{"formula": "YCuSnS3", "sg": "P21/m", "case": "electrons in the conduction band", "xc": "r2SCAN with spin–orbit coupling", "peak relaxation-time-normalized power factor at 300 K [×10¹⁰ W/(m K² s)]": 10, "peak relaxation-time-normalized power factor at 600 K [×10¹⁰ W/(m K² s)]": 27, "peak relaxation-time-normalized power factor at 900 K [×10¹⁰ W/(m K² s)]": 43}
{"formula": "CuScSb2S5", "sg": "Cmc21", "case": "electrons in the conduction band", "xc": "r2SCAN with spin–orbit coupling", "remark": "The undoped crystal's own electrons and holes change the coefficient by 10 μV/K or more up to 10¹⁸ per cm³ at 900 K, and the second set's often at heavier doping and lower temperature too. Those values hang on the gap, and on giving electrons and holes the same relaxation time. r2SCAN usually makes a gap too narrow. HSE06 gives these bands a gap of 1.53 eV", "maximum power factor divided by relaxation time at 300 K with a Seebeck coefficient magnitude of at least 100 μV/K [×10¹⁰ W/(m K² s)]": 3.3, "maximum power factor divided by relaxation time at 600 K with a Seebeck coefficient magnitude of at least 100 μV/K [×10¹⁰ W/(m K² s)]": 16}
{"formula": "BaMg(CO3)2", "sg": "R-3c", "case": "electrons", "xc": "r2SCAN with spin–orbit coupling", "peak relaxation-time-normalized power factor at 300 K [×10¹⁰ W/(m K² s)]": 6.9, "peak relaxation-time-normalized power factor at 600 K [×10¹⁰ W/(m K² s)]": 20, "peak relaxation-time-normalized power factor at 900 K [×10¹⁰ W/(m K² s)]": 33}
{"formula": "KYO2", "sg": "R-3m", "case": "electrons", "xc": "r2SCAN with spin–orbit coupling", "peak relaxation-time-normalized power factor at 300 K [×10¹⁰ W/(m K² s)]": 12, "peak relaxation-time-normalized power factor at 600 K [×10¹⁰ W/(m K² s)]": 33, "peak relaxation-time-normalized power factor at 900 K [×10¹⁰ W/(m K² s)]": 60}
{"formula": "LiBeP", "sg": "P4/nmm", "case": "holes", "xc": "HSE06 with spin–orbit coupling", "peak relaxation-time-normalized power factor at 300 K [×10¹⁰ W/(m K² s)]": 22, "peak relaxation-time-normalized power factor at 600 K [×10¹⁰ W/(m K² s)]": 51, "peak relaxation-time-normalized power factor at 900 K [×10¹⁰ W/(m K² s)]": 84}
{"formula": "SrPdP2O7", "sg": "Imma", "case": "holes", "xc": "HSE06 with spin–orbit coupling", "peak relaxation-time-normalized power factor at 300 K [×10¹⁰ W/(m K² s)]": 24, "peak relaxation-time-normalized power factor at 600 K [×10¹⁰ W/(m K² s)]": 33, "peak relaxation-time-normalized power factor at 900 K [×10¹⁰ W/(m K² s)]": 39}
{"formula": "HgBeS2", "sg": "Pna21", "case": "holes", "xc": "r2SCAN with spin–orbit coupling", "maximum power factor divided by relaxation time at 300 K with a Seebeck coefficient magnitude of at least 100 μV/K [×10¹⁰ W/(m K² s)]": 8.1}
{"formula": "BiS2", "sg": "P21", "case": "electrons in the conduction band", "xc": "r2SCAN with spin–orbit coupling", "remark": "The undoped crystal's own electrons and holes change the coefficient by 10 μV/K or more up to 10¹⁹ per cm³ at 900 K, and the second set's often at heavier doping and lower temperature too. Those values hang on the gap, and on giving electrons and holes the same relaxation time. r2SCAN usually makes a gap too narrow. HSE06 gives these bands a gap of 0.96 eV", "peak relaxation-time-normalized power factor at 300 K [×10¹⁰ W/(m K² s)]": 6.2, "peak relaxation-time-normalized power factor at 600 K [×10¹⁰ W/(m K² s)]": 20, "peak relaxation-time-normalized power factor at 900 K [×10¹⁰ W/(m K² s)]": 34}
{"formula": "TmNbO4", "sg": "C2/c", "case": "electrons", "xc": "HSE06", "peak relaxation-time-normalized power factor at 300 K [×10¹⁰ W/(m K² s)]": 18, "peak relaxation-time-normalized power factor at 600 K [×10¹⁰ W/(m K² s)]": 38, "peak relaxation-time-normalized power factor at 900 K [×10¹⁰ W/(m K² s)]": 44}
{"formula": "LaSiP3", "sg": "P21/c", "case": "electrons", "xc": "HSE06 with spin–orbit coupling", "peak relaxation-time-normalized power factor at 300 K [×10¹⁰ W/(m K² s)]": 14, "peak relaxation-time-normalized power factor at 600 K [×10¹⁰ W/(m K² s)]": 35, "peak relaxation-time-normalized power factor at 900 K [×10¹⁰ W/(m K² s)]": 55}
{"formula": "ordered CuInTe0.5S1.5", "sg": "C2", "case": "electrons in the conduction band", "xc": "r2SCAN with spin–orbit coupling", "remark": "The undoped crystal's own electrons and holes change the coefficient by 10 μV/K or more up to 10¹⁸ per cm³ at 600 K and up to 10¹⁹ at 900 K, and the second set's often at heavier doping and lower temperature too. Those values hang on the gap, and on giving electrons and holes the same relaxation time. r2SCAN usually makes a gap too narrow. HSE06 gives these bands a gap of 1.01 eV", "peak relaxation-time-normalized power factor at 300 K [×10¹⁰ W/(m K² s)]": 1.0, "peak relaxation-time-normalized power factor at 600 K [×10¹⁰ W/(m K² s)]": 2.9, "peak relaxation-time-normalized power factor at 900 K [×10¹⁰ W/(m K² s)]": 5.8}
{"formula": "BeZnSi2P4", "sg": "I-4", "case": "holes", "xc": "HSE06 with spin–orbit coupling", "peak relaxation-time-normalized power factor at 300 K [×10¹⁰ W/(m K² s)]": 19, "peak relaxation-time-normalized power factor at 600 K [×10¹⁰ W/(m K² s)]": 54, "peak relaxation-time-normalized power factor at 900 K [×10¹⁰ W/(m K² s)]": 94}